r2SCAN on r2SCAN+rVV10 geometries run on amorphous InGaZnO4 with 6.9 OH groups/nm², surface Zn atom (bonded to 3 O, and to O of the adsorbate; 1.0 Å below the adsorbate-free surface's top heavy atom) beside the adsorbed product of the step O-Mg(C5H5)* + H2O → O-Mg(OH)* + CpH (earlier: MgCp2 binds at O-H and loses Cp as CpH), θ = 0.86 nm⁻² (remark: one small patch, and a learned potential made the glass; the surface is metastable, as it has a lower form; the product may have lower forms) finished: initial-state Bader charge of Zn (no core hole) = 1.32 e, Bader charge on Zn in the core-hole state, including the charge of the hole = 1.92 e
r²SCAN run on B4 ZnO, defect pair of nitrogen incorporated on the oxygen sublattice and a missing oxygen atom, defect charge of -1 finished: q_Bader(Zn) for one atom 1.1 Å from the defect center = 0.96 e, q_Bader(Zn) for one atom 1.9 Å from the defect center = 0.99 e, 2-atom average of the Zn net atomic charge (Bader) at 2.5 Å from the defect center = 1.20 e, 2-atom average of the O net atomic charge (Bader) at 2.8 Å from the defect center = -1.28 e, 2-atom average of the Zn net atomic charge (Bader) at 2.9 Å from the defect center = 0.90 e, q_Bader(Zn) for one atom 3.3 Å from the defect center = 1.20 e